Calculated properties

formula	case	functional	calculated VBM–CBM gap [eV]
Re₃Ni	(0001) film, about 9 Å thick	PW91	0.00